According to r2SCAN+rVV10, perovskite BaTiO3 with 1 Sr for Ba and 1 Hf for Ti in 8 formula units (one quasi-random cell, stress-free) (remark: not checked against measurements) has a relative energy ΔE referenced to 0.875 perovskite BaTiO3 and 0.125 perovskite SrHfO3 of -6.5 meV per formula unit.